According to RPBE, an ordered alloy with Si substituting for 1 of 16 Cu atoms in Cu [#225] (neutral Cu<sub>15</sub>Si cell, space group Im-3m) has a mean lattice constant a (of the host's cell) of 3.673 Å.

According to RPBE, an ordered alloy with S substituting for 1 of 16 Ge atoms in Ge [#227] (neutral Ge<sub>15</sub>S supercell, space group R3m) has a mean lattice constant a (of the host's cell) of 5.853 Å.

At the r2SCAN level, an ordered alloy with Be substituting for 1 of 16 Mo atoms in Mo [#229] (Mo<sub>15</sub>Be (Pm-3m), neutral cell) shows a mean lattice constant a (of the host's cell) of 3.130 Å.